Ru (elemental ruthenium) (P6_3/mmc, hexagonal), freestanding 0.64 nm (0001) film, 3-atomic-layer slab, ordered O adsorption on the top side at a coverage of 7.9 × 10¹⁴ atoms/cm² by RPBE on rescaled r²SCAN geometries (remark: this method missed its lab check on elements' work functions) -> work function Φ averaged over both faces 5.11 eV
Ir (Fm-3m), free-standing 1.68 nm diameter [100] nanowire, 60 atoms per repeat by r2SCAN (remark: this method missed its lab check on elements' work functions) -> WF 5.25 eV
pseudomorphic Al/Ir(111), 1-ML overlayer by r²SCAN+rVV10 -> workfunction 4.55 eV, nearest-neighbor distance from the first layer to substrate Ir 2.61 Å, QTAIM (Bader) charge per atom of the first layer 1.13 e, layer-resolved Hirshfeld spin moment per atom of the top layer, absolute value 0.00 μ_B
CoAl (cobalt monoaluminide) (Pm-3m, cubic), freestanding 1.22 nm (111) film, 15 atomic layers, symmetric Al termination by RPBE on rescaled PBEsol geometries (remark: this method missed its lab check on elements' work functions) -> WF 4.47 eV
TiAl (titanium monoaluminide) (P4/mmm, tetragonal), freestanding nanowire (growth direction [001], diameter 0.95 nm), indices of the four-atom cell, 18 atoms per repeat, as Al9Ti9 by PBEsol on rescaled r²SCAN geometries (remark: this method missed its lab check on elements' work functions) -> WF 3.80 eV
Co (cobalt metal) (P6_3/mmc, hexagonal), freestanding nanowire (growth direction [0001], diameter 0.85 nm), 22 atoms per period by PBEsol (remark: this method missed its lab check on elements' work functions) -> WF 4.47 eV
MoP (P-6m2), free-standing 0.63 nm diameter [10-10] nanowire, 12 atoms per repeat, as Mo6P6 by PBEsol on rescaled r²SCAN geometries (remark: this method missed its lab check on elements' work functions; partly reconstructed from the ideal cut) -> WF 4.46 eV
CN adlayer on the Al/Rh-terminated RhAl(110) surface, 1.01 nm² of surface per periodic cell by rev-vdW-DF2 -> work function at an adsorbate density of 1.0 nm⁻² 5.27 eV, mean Bader partial charge summed over each adsorbate, at 1.0 adsorbates per square nanometer -0.87 e, work function at an adsorbate density of 3.0 nm⁻² 5.76 eV, mean Bader partial charge summed over each adsorbate, at 3.0 adsorbates per square nanometer -0.84 e, work function at an adsorbate density of 4.0 nm⁻² 6.09 eV, mean Bader partial charge summed over each adsorbate, at 4.0 adsorbates per square nanometer -0.83 e